Relaxed structures from a DFT study of Ti(CH3)Cl3 adsorbed on Si-terminated C54-TiSi2(111) precovered with 10.3 Cl per nm²

They can include metastable forms and reference structures, such as a clean host or a free molecule. Learned potentials proposed many of the starting structures, and made any amorphous part.

A slab (CCl17H3Si48Ti25), relaxed in rev-vdW-DF2 with the first 30 atoms held:
94
Lattice="11.8869 0 0 -3.2621 11.4608 0 0 0 27.5" pbc="T T F"
Si 0.07 2.651 6
Si 6.014 2.651 6
Si 2.945 6.471 6
Si 8.889 6.471 6
Si -0.123 10.292 6
Si 5.82 10.292 6
Si 3.042 1.896 6.934
Si 8.986 1.896 6.934
Si -0.026 5.716 6.934
Si 5.917 5.716 6.934
Si 2.849 9.536 6.934
Si 8.792 9.536 6.934
Ti 5.072 0.384 7.256
Ti 11.016 0.384 7.256
Ti 2.004 4.204 7.256
Ti 7.947 4.204 7.256
Ti -1.065 8.024 7.256
Ti 4.879 8.024 7.256
Ti -0.968 3.448 8.19
Ti 4.975 3.448 8.19
Ti 1.907 7.269 8.19
Ti 7.85 7.269 8.19
Ti -1.162 11.089 8.19
Ti 4.782 11.089 8.19
Si 1.062 1.936 8.512
Si 7.005 1.936 8.512
Si 3.937 5.757 8.512
Si 9.88 5.757 8.512
Si 0.868 9.577 8.512
Si 6.812 9.577 8.512
Si 3.941 1.236 9.446
Si 9.943 1.187 9.429
Si 0.964 5.017 9.408
Si 6.895 5.011 9.439
Si -2.135 8.831 9.423
Si 3.8 8.833 9.435
Si 8.908 3.437 9.711
Si 2.932 3.494 9.706
Si -0.159 7.248 9.652
Si 5.773 7.273 9.719
Si 2.649 11.147 9.663
Si 8.636 11.091 9.683
Si -0.014 2.67 10.559
Si 8.847 6.487 10.645
Si -0.273 10.311 10.552
Si 5.995 2.74 10.687
Si 5.787 10.334 10.712
Si 2.907 6.574 10.819
Ti -1.026 4.976 10.975
Ti 4.852 5.002 11.035
Ti 7.715 8.721 10.954
Ti 1.744 8.835 11.017
Ti 7.98 1.181 11.101
Ti 2.002 1.14 11.211
Ti 10.941 0.368 11.946
Ti 1.847 4.176 11.909
Ti 7.973 4.157 11.927
Ti -1.202 7.969 11.874
Si 3.639 10.335 11.862
Ti 4.841 0.34 12.032
Si 3.982 2.767 12.033
Si 6.834 6.33 11.951
Ti 4.843 8.086 11.999
Si 0.822 6.528 12.061
Si -2.317 10.188 12.083
Si 10.067 2.746 12.228
Si 0.44 2.383 13.112
Si 6.758 1.77 13.151
Si 0.371 9.482 13.151
Si 9.665 5.48 13.305
Cl 6.947 8.056 13.332
Si 4.252 5.158 13.395
Cl 2.869 0.285 13.499
Si 8.957 0.577 13.502
Cl 1.426 5.517 13.984
Cl -2.072 7.511 14.143
Cl 4.745 10.034 14.098
Cl 8.503 10.702 14.054
Cl 7.115 3.57 14.233
Cl 4.065 7.127 14.307
Cl 5.695 0.648 14.636
Cl 10.287 4.616 15.123
Cl 0.915 9.159 15.147
Cl 0.819 2.258 15.187
Cl 4.091 4.046 15.169
Cl 9.208 1.212 15.471
Cl 7.108 6.392 16.419
Cl 6.69 3.002 17.779
H 4.132 5.394 17.918
Ti 6.712 5.153 18.192
C 4.809 5.628 18.756
H 4.77 6.704 18.989
H 4.538 5.036 19.643
Cl 7.976 5.683 19.896

A slab (CCl17H3Si48Ti25), relaxed in rev-vdW-DF2 with the first 30 atoms held:
94
Lattice="11.8869 0 0 -3.2621 11.4608 0 0 0 27.5" pbc="T T F"
Si 0.07 2.651 6
Si 6.014 2.651 6
Si 2.945 6.471 6
Si 8.889 6.471 6
Si -0.123 10.292 6
Si 5.82 10.292 6
Si 3.042 1.896 6.934
Si 8.986 1.896 6.934
Si -0.026 5.716 6.934
Si 5.917 5.716 6.934
Si 2.849 9.536 6.934
Si 8.792 9.536 6.934
Ti 5.072 0.384 7.256
Ti 11.016 0.384 7.256
Ti 2.004 4.204 7.256
Ti 7.947 4.204 7.256
Ti -1.065 8.024 7.256
Ti 4.879 8.024 7.256
Ti -0.968 3.448 8.19
Ti 4.975 3.448 8.19
Ti 1.907 7.269 8.19
Ti 7.85 7.269 8.19
Ti -1.162 11.089 8.19
Ti 4.782 11.089 8.19
Si 1.062 1.936 8.512
Si 7.005 1.936 8.512
Si 3.937 5.757 8.512
Si 9.88 5.757 8.512
Si 0.868 9.577 8.512
Si 6.812 9.577 8.512
Si 9.943 1.198 9.428
Si 0.956 5.023 9.416
Si -2.129 8.828 9.423
Si 3.8 8.831 9.445
Si 3.957 1.239 9.461
Si 6.899 4.999 9.455
Si 8.917 3.449 9.731
Si 2.936 3.494 9.719
Si -0.158 7.243 9.676
Si 5.791 7.244 9.687
Si 2.665 11.147 9.687
Si 8.629 11.093 9.685
Si -0.259 10.32 10.547
Si -0.019 2.67 10.565
Si 8.848 6.489 10.649
Si 6.028 2.757 10.704
Si 2.861 6.527 10.722
Si 5.785 10.319 10.707
Ti 7.708 8.719 10.944
Ti -1.024 4.968 11
Ti 8.019 1.175 11.141
Ti 4.864 5.048 11.081
Ti 1.751 8.837 11.058
Ti 2.004 1.159 11.204
Ti 10.919 0.368 11.949
Ti 1.847 4.166 11.924
Ti -1.227 7.952 11.913
Ti 4.748 8.02 11.855
Si 3.671 10.363 11.879
Ti 4.848 0.335 12.049
Si 4.035 2.815 12.047
Ti 7.976 4.171 11.96
Si 6.857 6.366 11.975
Si 0.811 6.52 11.999
Si -2.32 10.198 12.058
Si 10.051 2.751 12.235
Si 0.411 2.405 13.131
Si 6.757 1.728 13.171
Si 0.286 9.518 13.177
Si 9.645 5.506 13.349
Cl 6.773 8.106 13.33
Cl 2.835 0.329 13.473
Si 4.217 5.628 13.522
Si 8.969 0.63 13.637
Cl 3.312 7.684 13.861
Cl 8.492 10.689 14.027
Cl 9.67 7.564 14.127
Cl 6.933 3.548 14.214
Cl 2.38 4.714 14.318
Cl 5.002 10.267 14.511
Cl 5.661 0.558 14.596
Cl -1.28 4.8 15.077
Cl 0.744 2.123 15.2
Cl 0.659 9.248 15.218
Cl 9.29 1.63 15.441
Cl 5.243 5.782 15.365
Cl 3.99 2.719 17.062
Cl -1.308 11.203 17.696
Ti 3.776 0.852 18.19
Cl 2.329 11.082 18.156
C 3.545 1.425 20.137
H 2.646 2.055 20.213
H 4.436 1.994 20.446
H 3.434 0.525 20.762

A slab (CCl17H3Si48Ti25), relaxed in rev-vdW-DF2 with the first 30 atoms held:
94
Lattice="11.8869 0 0 -3.2621 11.4608 0 0 0 27.5" pbc="T T F"
Si 0.07 2.651 6
Si 6.014 2.651 6
Si 2.945 6.471 6
Si 8.889 6.471 6
Si -0.123 10.292 6
Si 5.82 10.292 6
Si 3.042 1.896 6.934
Si 8.986 1.896 6.934
Si -0.026 5.716 6.934
Si 5.917 5.716 6.934
Si 2.849 9.536 6.934
Si 8.792 9.536 6.934
Ti 5.072 0.384 7.256
Ti 11.016 0.384 7.256
Ti 2.004 4.204 7.256
Ti 7.947 4.204 7.256
Ti -1.065 8.024 7.256
Ti 4.879 8.024 7.256
Ti -0.968 3.448 8.19
Ti 4.975 3.448 8.19
Ti 1.907 7.269 8.19
Ti 7.85 7.269 8.19
Ti -1.162 11.089 8.19
Ti 4.782 11.089 8.19
Si 1.062 1.936 8.512
Si 7.005 1.936 8.512
Si 3.937 5.757 8.512
Si 9.88 5.757 8.512
Si 0.868 9.577 8.512
Si 6.812 9.577 8.512
Si 3.945 1.238 9.446
Si 9.956 1.207 9.41
Si 0.927 5.014 9.393
Si 3.763 8.813 9.442
Si -2.136 8.851 9.416
Si 6.902 5.015 9.471
Si -0.187 7.258 9.633
Si 2.63 11.18 9.63
Si 2.909 3.503 9.663
Si 8.885 3.456 9.746
Si 5.789 7.264 9.68
Si 8.64 11.105 9.688
Si -0.245 10.305 10.549
Si -0.029 2.646 10.561
Si 2.832 6.486 10.672
Si 8.858 6.48 10.737
Si 5.875 10.361 10.68
Si 6.066 2.771 10.8
Ti -1.047 4.915 10.973
Ti 7.721 8.728 10.952
Ti 8.059 1.203 11.084
Ti 4.848 5.036 11.084
Ti 2.012 1.16 11.186
Ti 1.781 8.812 11.216
Si 3.751 10.423 11.694
Ti 1.802 4.169 11.835
Ti -1.205 8.033 11.84
Ti 4.729 8.012 11.84
Si 0.73 6.489 11.915
Ti 4.889 0.303 12.001
Ti 10.922 0.364 11.968
Si 3.967 2.778 12.023
Ti 8.013 4.232 12.04
Si 6.799 6.404 12.01
Si -2.312 10.212 12.078
Si 10.028 2.721 12.245
Si 0.411 2.44 13.107
Si 6.929 1.57 13.224
Si 0.244 9.589 13.205
Cl 2.868 0.364 13.432
Cl 3.034 8.245 13.43
Cl 6.658 8.229 13.382
Si 4.198 5.094 13.588
Si 9.001 0.434 13.778
Cl 1.979 5.353 14.038
Cl 8.603 10.713 14.047
Cl -2.092 7.604 14.063
Si 9.12 5.526 14.175
Cl 6.994 3.397 14.295
Cl 5.71 0.288 14.494
Cl 3.977 3.098 14.548
H 9.497 2.676 14.844
Cl -0.994 4.825 15.079
C 9.503 1.651 15.237
Cl 0.891 2.197 15.171
Cl 4.862 6.062 15.301
Cl 0.487 9.315 15.263
H 10.527 1.428 15.552
Cl 8.031 5.83 15.956
H 8.868 1.765 16.14
Ti 5.112 11.059 16.188
Cl 4.097 9.134 16.279
Cl 7.037 10.557 17.108
Cl 7.101 0.869 17.511

A slab (CCl17H3Si48Ti25), relaxed in rev-vdW-DF2 with the first 30 atoms held:
94
Lattice="11.8869 0 0 -3.2621 11.4608 0 0 0 27.5" pbc="T T F"
Si 0.07 2.651 6
Si 6.014 2.651 6
Si 2.945 6.471 6
Si 8.889 6.471 6
Si -0.123 10.292 6
Si 5.82 10.292 6
Si 3.042 1.896 6.934
Si 8.986 1.896 6.934
Si -0.026 5.716 6.934
Si 5.917 5.716 6.934
Si 2.849 9.536 6.934
Si 8.792 9.536 6.934
Ti 5.072 0.384 7.256
Ti 11.016 0.384 7.256
Ti 2.004 4.204 7.256
Ti 7.947 4.204 7.256
Ti -1.065 8.024 7.256
Ti 4.879 8.024 7.256
Ti -0.968 3.448 8.19
Ti 4.975 3.448 8.19
Ti 1.907 7.269 8.19
Ti 7.85 7.269 8.19
Ti -1.162 11.089 8.19
Ti 4.782 11.089 8.19
Si 1.062 1.936 8.512
Si 7.005 1.936 8.512
Si 3.937 5.757 8.512
Si 9.88 5.757 8.512
Si 0.868 9.577 8.512
Si 6.812 9.577 8.512
Si 3.939 1.237 9.445
Si 9.945 1.187 9.428
Si 0.964 5.017 9.407
Si 6.894 5.011 9.438
Si -2.136 8.83 9.423
Si 3.799 8.833 9.434
Si 8.908 3.437 9.712
Si 2.931 3.496 9.704
Si -0.159 7.248 9.651
Si 5.772 7.275 9.721
Si 2.646 11.148 9.659
Si 8.637 11.091 9.684
Si -0.015 2.669 10.559
Si 8.847 6.486 10.646
Si -0.274 10.311 10.552
Si 5.996 2.74 10.684
Si 5.794 10.334 10.713
Si 2.911 6.576 10.823
Ti -1.024 4.975 10.975
Ti 4.852 4.999 11.035
Ti 7.717 8.719 10.96
Ti 1.743 8.835 11.014
Ti 7.982 1.181 11.094
Ti 2.001 1.139 11.211
Si 3.643 10.334 11.85
Ti 10.943 0.368 11.945
Ti 1.847 4.176 11.909
Ti 7.97 4.155 11.928
Si 6.832 6.329 11.95
Ti -1.203 7.968 11.873
Ti 4.844 0.337 12.03
Si 3.981 2.764 12.026
Ti 4.849 8.089 12.01
Si 0.824 6.528 12.061
Si -2.315 10.187 12.084
Si 10.066 2.745 12.229
Si 6.768 1.784 13.133
Si 0.44 2.384 13.113
Si 0.372 9.48 13.148
Si 9.671 5.475 13.301
Si 4.253 5.142 13.398
Cl 6.952 8.041 13.35
Cl 2.865 0.287 13.497
Si 8.958 0.572 13.494
Cl 1.427 5.521 13.983
Cl -2.064 7.507 14.145
Cl 4.733 10.015 14.074
Cl 8.505 10.702 14.054
Cl 7.12 3.564 14.253
Cl 4.085 7.107 14.319
Cl 5.698 0.626 14.589
Cl 10.274 4.613 15.125
Cl 0.91 9.165 15.146
Cl 0.813 2.257 15.188
Cl 4.088 4.027 15.165
Cl 9.191 1.184 15.471
H 3.63 0.911 16.576
C 3.546 0.847 17.672
Cl 6.372 2.696 17.796
Cl 3.155 10.507 17.795
H -0.226 11.374 17.959
H 2.987 1.716 18.056
Ti 5.411 0.858 18.511
Cl 5.067 0.85 20.671

A slab (CCl17H3Si48Ti25), relaxed in rev-vdW-DF2 with the first 30 atoms held:
94
Lattice="11.8869 0 0 -3.2621 11.4608 0 0 0 27.5" pbc="T T F"
Si 0.07 2.651 6
Si 6.014 2.651 6
Si 2.945 6.471 6
Si 8.889 6.471 6
Si -0.123 10.292 6
Si 5.82 10.292 6
Si 3.042 1.896 6.934
Si 8.986 1.896 6.934
Si -0.026 5.716 6.934
Si 5.917 5.716 6.934
Si 2.849 9.536 6.934
Si 8.792 9.536 6.934
Ti 5.072 0.384 7.256
Ti 11.016 0.384 7.256
Ti 2.004 4.204 7.256
Ti 7.947 4.204 7.256
Ti -1.065 8.024 7.256
Ti 4.879 8.024 7.256
Ti -0.968 3.448 8.19
Ti 4.975 3.448 8.19
Ti 1.907 7.269 8.19
Ti 7.85 7.269 8.19
Ti -1.162 11.089 8.19
Ti 4.782 11.089 8.19
Si 1.062 1.936 8.512
Si 7.005 1.936 8.512
Si 3.937 5.757 8.512
Si 9.88 5.757 8.512
Si 0.868 9.577 8.512
Si 6.812 9.577 8.512
Si 3.942 1.236 9.447
Si 9.942 1.187 9.43
Si 0.966 5.016 9.407
Si 6.893 5.009 9.438
Si -2.134 8.831 9.423
Si 3.799 8.833 9.435
Si 8.907 3.437 9.713
Si 2.934 3.492 9.707
Si -0.158 7.248 9.652
Si 5.773 7.272 9.716
Si 2.65 11.147 9.666
Si 8.636 11.091 9.684
Si -0.014 2.671 10.559
Si 8.846 6.489 10.643
Si -0.272 10.312 10.552
Si 5.991 2.737 10.691
Si 5.785 10.334 10.714
Si 2.904 6.572 10.813
Ti -1.025 4.977 10.97
Ti 4.852 5.004 11.036
Ti 7.714 8.721 10.953
Ti 1.745 8.836 11.02
Ti 7.981 1.184 11.107
Ti 2.002 1.14 11.211
Ti 10.939 0.369 11.947
Ti 1.848 4.176 11.909
Ti 7.968 4.155 11.93
Si 6.835 6.331 11.948
Ti -1.203 7.969 11.874
Si 3.64 10.338 11.867
Ti 4.842 0.343 12.034
Si 3.981 2.771 12.042
Ti 4.838 8.082 11.991
Si 0.822 6.528 12.061
Si -2.318 10.189 12.081
Si 10.069 2.749 12.226
Si 0.442 2.381 13.112
Si 6.764 1.773 13.159
Si 0.368 9.483 13.154
Si 9.675 5.486 13.283
Cl 6.94 8.06 13.329
Si 4.246 5.168 13.397
Cl 2.868 0.285 13.498
Si 8.959 0.579 13.512
Cl 1.428 5.511 13.982
Cl -2.077 7.514 14.142
Cl 4.754 10.05 14.117
Cl 8.504 10.703 14.055
Cl 7.125 3.571 14.254
Cl 4.043 7.152 14.287
Cl 5.69 0.655 14.638
Cl 10.299 4.617 15.097
Cl 0.825 2.262 15.183
Cl 4.114 4.091 15.191
Cl 0.903 9.159 15.15
Cl 9.224 1.227 15.474
H 7.519 6.183 15.688
C 6.99 6.545 16.585
H 6.898 7.643 16.556
H 5.995 6.078 16.655
Cl -1.871 7.041 17.975
Cl 8.221 3.812 18.1
Ti 8.105 5.998 18.213
Cl 6.955 6.704 19.933

A slab (Cl14Si48Ti24), relaxed in rev-vdW-DF2 with the first 30 atoms held:
86
Lattice="11.8869 0 0 -3.2621 11.4608 0 0 0 27.5" pbc="T T F"
Si 0.07 2.651 6
Si 6.014 2.651 6
Si 2.945 6.471 6
Si 8.889 6.471 6
Si -0.123 10.292 6
Si 5.82 10.292 6
Si 3.042 1.896 6.934
Si 8.986 1.896 6.934
Si -0.026 5.716 6.934
Si 5.917 5.716 6.934
Si 2.849 9.536 6.934
Si 8.792 9.536 6.934
Ti 5.072 0.384 7.256
Ti 11.016 0.384 7.256
Ti 2.004 4.204 7.256
Ti 7.947 4.204 7.256
Ti -1.065 8.024 7.256
Ti 4.879 8.024 7.256
Ti -0.968 3.448 8.19
Ti 4.975 3.448 8.19
Ti 1.907 7.269 8.19
Ti 7.85 7.269 8.19
Ti -1.162 11.089 8.19
Ti 4.782 11.089 8.19
Si 1.062 1.936 8.512
Si 7.005 1.936 8.512
Si 3.937 5.757 8.512
Si 9.88 5.757 8.512
Si 0.868 9.577 8.512
Si 6.812 9.577 8.512
Si 3.941 1.236 9.445
Si 9.943 1.187 9.429
Si 0.964 5.017 9.407
Si 6.893 5.011 9.438
Si -2.136 8.829 9.423
Si 3.8 8.834 9.434
Si 8.908 3.438 9.713
Si 2.931 3.493 9.705
Si -0.158 7.248 9.651
Si 5.772 7.275 9.719
Si 2.649 11.147 9.663
Si 8.635 11.089 9.683
Si -0.016 2.669 10.558
Si 8.848 6.489 10.644
Si -0.272 10.31 10.552
Si 5.994 2.738 10.687
Si 5.787 10.334 10.713
Si 2.91 6.574 10.821
Ti -1.025 4.976 10.974
Ti 4.852 4.999 11.033
Ti 7.714 8.72 10.957
Ti 1.746 8.835 11.015
Ti 7.981 1.183 11.102
Ti 2.002 1.138 11.209
Ti 10.938 0.368 11.944
Ti 1.846 4.175 11.908
Ti 7.967 4.157 11.929
Si 6.831 6.333 11.942
Ti -1.201 7.969 11.873
Si 3.64 10.336 11.863
Ti 4.841 0.34 12.032
Si 3.98 2.765 12.03
Ti 4.844 8.088 12.004
Si 0.823 6.527 12.06
Si -2.318 10.188 12.076
Si 10.065 2.748 12.227
Si 6.755 1.778 13.148
Si 0.438 2.382 13.109
Si 0.374 9.481 13.15
Si 9.672 5.482 13.297
Cl 6.946 8.042 13.347
Si 4.254 5.143 13.396
Cl 2.866 0.284 13.497
Si 8.956 0.579 13.498
Cl 1.431 5.516 13.981
Cl 8.5 10.702 14.047
Cl -2.071 7.513 14.143
Cl 4.734 10.026 14.083
Cl 7.127 3.57 14.252
Cl 4.078 7.115 14.307
Cl 5.693 0.648 14.629
Cl 10.284 4.623 15.119
Cl 0.918 9.16 15.145
Cl 0.813 2.258 15.182
Cl 4.098 4.04 15.169
Cl 9.207 1.196 15.472
